formula  space group  system  theory  remark  result
SiO2 film on the Si(001) substrate in model 3  -  mean line of the regular Si atoms inside the amorphous SiO2 in a stack  HSE06 ΔSCF  one small model of the interface; includes this model's interface dipole  BE(Si 2p) from the valence-band edge E_V of Si after calibration against a single measured line 103.33 eV
reaction CoClBr2(g) + e⁻ → CoBr2⁺(g) + Cl(g) + 2e⁻  -  -  PBE0-D3(BJ)//ωB97X-D3(BJ)  not checked against measurements; a ground state's spin is unsure  minimum energy thermochemically required for the reaction at 0 K 11.96 eV
the reaction CH3CH2OH* → CH2CH2OH* + H* on Rh(111) precovered with 6.0 Cl per nm²  -  1.01 nm² cell  r2SCAN+rVV10//rev-vdW-DF2  not checked against measurements; the slab's lower magnetic state isn't used  ΔE_r (each adsorbed species calculated separately) 0.28 eV
hydroxylated (0001) slab of hexagonal La2O3 bearing 10.0 OH per square nanometer of surface  -  reaction O-H* + Hf(NEtMe)4 → O-Hf(NEtMe)3* + HNEtMe (first ligand exchange), periodic surface cell, 1.20 nm²  ωB97M-V//r2SCAN+rVV10  not checked against measurements  ΔE_ads before reaction (negative if bound) -2.07 eV; ΔE_rxn from the separated reactants to the separated products -2.43 eV; best-site reaction energy including product desorption, from separated reactants to separated products (best of the sites found) -2.59 eV; reaction energy from separated reactants to adsorbed products, before desorption -2.84 eV; product desorption energy 0.41 eV
antipolar orthorhombic (Pbca) HfO2 with Mn on 3.12% of the cation sites and compensating vacancies on 1.56% of the O sites  -  stress-free, one quasi-random Hf31MnO63 cell  r2SCAN+rVV10  -  effective coordination number of Mn 5.9; average bond length l_av of Mn 2.182 Å; effective coordination number of Hf 6.8; average bond length l_av of Hf 2.130 Å; effective coordination number of O 3.4; average bond length l_av of O 2.130 Å
surface decomposition of TiCl4* to TiCl3* + Cl* on the Al termination of Al3Ti(110)  -  -  harmonic transition-state theory on RPBE//rev-vdW-DF2  -  log10 of the forward rate coefficient in s⁻¹ at 200 °C 9.2; log10 of the forward rate coefficient in s⁻¹ at 300 °C 9.9; log10 of the forward rate coefficient in s⁻¹ at 400 °C 10.4; log10(k_rev/s⁻¹) at 300 °C, per site at unit coverages 10.9; log10 of the reactive uptake coefficient per gas-surface collision at T = 300 °C 0.0
SrPt2Cd4  P42/mnm, no. 136  r2SCAN-relaxed structure  PBEsol + Boltzmann transport with a constant mean free path  not checked against measurements  orbital contribution to the transverse MR ratio (3-axis avg., B·λ = 100 T·nm) 4.2 %; orbital contribution to the transverse MR ratio (3-axis avg., B·λ = 1000 T·nm) 75 %; orbital contribution to the longitudinal magnetoresistance at Bλ = 100 T nm, averaged over x, y and z 1.5 %; orbital contribution to the longitudinal magnetoresistance at Bλ = 1000 T nm, averaged over x, y and z 23 %
gas-phase dissociation AlBr3(thf) → AlBr3 + THF  -  thf: tetrahydrofuran  r2SCAN-D4//ωB97X-D3(BJ)  not checked against measurements  BDE(0 K) 1.53 eV